Calculated properties

* a-InGaZnO (In:Ga:Zn = 10:1:1), O atom (neighbours In at 2.19 Å (which has 6 O), In at 2.20 Å (5 O), In at 2.25 Å (6 O)), sample 4, generated by quenching, no defect introduced, smeared by 1 eV, energy axis anchored to the peak position measured for ZnO: r2SCAN with a full core hole (remark: not checked against measurements; a learned potential made the glass) maximum cross-section σ_max of the 1st of 2 O K-edge absorption peaks 1.34 Mb, O K-edge XANES peak height (absolute cross section, 2nd of 2 peaks) 0.62 Mb